DFT results

Ra₃CaU₂O₉ in P3̄m1, #164 was studied in r2SCAN+U, where its volume per atom equals 17.3 Å3/atom.
Within r2SCAN meta-GGA, GdZn₃As₃ in P6₃/mmc, #194 is found to have a mn* parallel to the (001) plane of 0.39 m_e and a me* along c of 1.9 m_e.
Within HSE06 hybrid DFT, Ca₆Cr₂N₆H in R3̄, #148 is found to have a computed bandgap energy of 1.08 eV.
Within r2SCAN+rVV10, TlCuZrTeS2 in Cmcm is found to have a computed bandgap energy of 0.00 eV.
Ti₃Ta₂Al₃ in Immm, #71 was studied in r2SCAN meta-GGA, where its elastic constant C11 equals 171 GPa, its elastic constant C12 equals 147 GPa, its elastic constant C13 equals 97.9 GPa, its elastic constant C22 equals 166 GPa, its elastic constant C23 equals 111 GPa and its elastic constant C33 equals 198 GPa.
Zr3GaAl3 in C2/m was studied in r2SCAN meta-GGA, where its minimum Ga–Al interatomic distance equals 2.52 angstrom, its first-neighbor distance r(Al–Al) equals 2.56 angstrom and its minimum Zr–Al interatomic distance equals 2.83 angstrom.
Within r2SCAN meta-GGA, Ba₃W₂O₉ in R3̄c, #167 is found to have a band gap pressure coefficient of 2.0 meV/GPa, a computed band gap volume deformation potential of -0.15 eV, a computed direct-gap volume deformation potential aV of -0.03 eV and a modulus of hydrostatic compression of 76.1 GPa.
Within r2SCAN+rVV10, KMgInBr6 in P-31c is found to have an avg. Bader vol. (K) of 22.0 Å3, an avg. Bader vol. (Mg) of 5.9 Å3, an avg. Bader vol. (In) of 15.1 Å3 and an avg. Bader vol. (Br) of 40.3 Å3.
YbCuSb in P6₃/mmc, #194 was studied in r2SCAN meta-GGA, where its average interband contribution to Im(ε) in the 800–2500 nm range equals 12.
NaTmGe₂O₆ in C2/c, #15 was studied in r2SCAN shifted to the HSE06 gap, where its index of refraction at 589 nm for light polarized 3° from the c-axis equals 1.73, its refractive index along the b axis at 589 nm equals 1.73 and its refractive index at 589 nm nearly normal to the bc plane equals 1.75.
WTeCl₉ in P1̄, #2 was studied in r2SCAN+U+rVV10 shifted to the HSE06 gap, where its n(589 nm) at 42° from the b axis equals 2.35, its n(589 nm) at 49° from the b axis equals 2.46 and its real part of the refractive index at 589 nm with the electric field 29° off the a axis equals 2.52.
Within r2SCAN meta-GGA, Pd₂AlSn in P4/mmm, #123 is found to have a N(EF) of 0.25 per eV per atom.
Within r2SCAN meta-GGA, Pd₆AgZn₅ in Immm, #71 is found to have a volume per atom of 14.3 Å3/atom.
SrSn₂Se₃ in Pmc2₁, #26 was studied in HSE06 hybrid DFT, where its computed smallest direct gap equals 0.69 eV, its computed Eg (with SOC) equals 0.67 eV and its computed minimum vertical band gap in the presence of SOC equals 0.67 eV.
NiIr₂Zn in Cm, #8 was studied in r2SCAN meta-GGA, where its ε1 at 633 nm equals -5.5 and its ε2 at 633 nm equals 33.
Rb₂GeW₃O₁₂ in C2, #5 was studied in r2SCAN meta-GGA, where its electron band mass equals 4.10 m_e.